zinc-blende gallium arsenide in F-43m, #216, N_As–As_Ga center, charge 0
functional: r2SCAN
remark: such values missed their lab check; one k-point can split like atoms by about 0.3 eV
initial-state As 3d core-level shift ΔE_B with respect to the perfect crystal for the atom at 1.5 Å from the defect centre: 1.07 eV
As 3d binding-energy shift from the defect-free crystal in the initial-state approximation (average of 3 atoms 3.4 Å from the defect center): 0.42 eV
As 3d binding-energy shift from the defect-free crystal in the initial-state approximation (average of 5 atoms 3.9 Å from the defect center): -0.02 eV
As 3d binding-energy shift from the defect-free crystal in the initial-state approximation (average of 3 atoms 4.8 Å from the defect center): -0.17 eV